DFT results

1. B₅InN₆ in P31m: PBE (remark: doubtful: it includes the strain energy of another functional's geometry) ΔE_mix vs. P63mc InN and P63mc BN 297.3 meV/atom